First-principles data

1. Li11 Nb4 O16 Pb1 (P2, monoclinic): HSE06 hybrid DFT theoretical gap between filled and empty levels 1.877 eV, largest spin moment on one atom 0.512 μB
2. Hg1 Mg1 Se2 (Pmn2_1, orthorhombic), neutral O in an interstitial position, 32 atoms per supercell: DFT (PBEsol) theoretical widest gap near the Fermi level 0.480 eV, theoretical gap between filled and empty levels 0.480 eV
3. Bi1 La2 O2 (I4/mmm, tetragonal), Ag atom occupying a Bi lattice site, sublattice concentration 1/5: BEEF-vdW (remark: doubtful: it includes the strain energy of another functional's geometry) substitution energy 0.98 eV
4. magnesium orthosilicate (P-3m1, trigonal): AM05 theoretical widest gap near the Fermi level 4.895 eV, theoretical gap between filled and empty levels 4.895 eV [observed: Mg2SiO4 (forsterite, Pnma): band gap = 8.4 eV (single crystal)]
5. Ce1 O6 Ti2(11-20) (P-31m, trigonal), slab thickness = 7.6 Å: HSE06 hybrid DFT theoretical band gap 3.46 eV [observed: bulk Ce1 O6 Ti2 (C2/m): band gap = 2.7 eV]
6. Nb2Se3, sheet: r2SCAN+D3(BJ)-ATM density of states within about 0.4 eV of the Fermi level 0.384 states/eV per atom
7. Al2 Cu4 Sr3 (C2/m, monoclinic): PET-OMat-S (machine-learned potential) (remark: without LO-TO splitting) highest zone-center phonon 287 cm-1
8. O1 Zr3 (P6_322, hexagonal), Cr atom occupying a Zr lattice site, sublattice concentration 1/18: HSE06 hybrid DFT (remark: doubtful: the cell isn't fully relaxed) substitution energy 1.53 eV
9. Ca2 F1 P1(010) (Pmmn, orthorhombic), slab thickness = 4.2 Å: DFT-LDA electron affinity 1.25 eV
10. Ge6 Pb1 Si4 Sn1 (C2, monoclinic): rVV10 volume 25.5 Å³/atom
11. Au3 Cd5 (C2/c, monoclinic), Sn atom occupying a Cd lattice site (6-fold site), sublattice concentration 1/20: optPBE-vdW (remark: doubtful) density of states within about 0.4 eV of the Fermi level 0.279 states/eV per atom
12. Ir3 Rh1, film with its surfaces parallel to the (111) planes, thickness ≈ 9 Å, Fe substituted for the outermost Rh: HSE06 hybrid DFT spin polarisation near the Fermi level 6.34 %, largest spin moment on one atom 3.743 μB
13. Hf2 S4 Se2 Zr1 (Cm, monoclinic): PET-OMat-S+D3(BJ) (machine-learned potential) formation energy -1.58 eV/atom
14. Ag1 La1 O1 Se1 (P4/nmm, tetragonal), neutral Se monovacancy, vs. pure elements, 32 atoms/cell: HSE06 hybrid DFT (remark: doubtful: it includes the strain energy of another functional's geometry) formation energy 2.39 eV
15. Ge1 Ru2 Si1(110) (Fm-3m, cubic), slab thickness = 4.2 Å: HSE06 hybrid DFT (remark: doubtful: it includes the strain energy of another functional's geometry) surface energy 1.82 J/m2
16. MoIr5 (C2/m): N12 density of states within about 0.2 eV of the Fermi level 0.756 states/eV per atom
17. Ni12 Si7 Zr2 (P-3, trigonal), Cu atom occupying a Si lattice site (6-fold site), sublattice concentration 1/14: HSE06 hybrid DFT (remark: doubtful: the average over energy may be far from the value at the Fermi level itself, and can even change the other way) density of states within about 0.4 eV of the Fermi level 0.268 states/eV per atom
18. C1 Ca1 Fe1(101) (P4/nmm, tetragonal), slab thickness = 12.6 Å: r2SCAN meta-GGA density of states within about 0.2 eV of the Fermi level 0.576 states/eV per atom
19. Cu3AlTe4 (P-43m), Co substituting for Al, 1 in 4: DFT-LDA (remark: doubtful: it includes the strain energy of another functional's geometry) substitution energy 1.38 eV
20. rock-salt ScS (Fm-3m), Zn substituting for Sc, 12.5% Zn: WC density of states within about 0.4 eV of the Fermi level 0.599 states/eV per atom
21. Cu4 Hf1 Zn4 (I4/mmm, tetragonal), Li atom occupying a Zn lattice site, sublattice concentration 1/12: SevenNet-l3i5 (machine-learned potential) substitution energy -0.05 eV
22. Co2 Cr2 Ta1 V3 (I4mm, tetragonal): PET-OMat-S (machine-learned potential) bulk modulus 201 GPa
23. Ga1 Rh9 W2 (P4/mmm, tetragonal), Ta atom occupying a W lattice site, sublattice concentration 1/8: HSE06 hybrid DFT density of states within about 0.4 eV of the Fermi level 0.410 states/eV per atom
24. Cr1 V3(010) (Immm, orthorhombic), slab thickness = 4.1 Å: r2SCAN meta-GGA surface energy 2.87 J/m2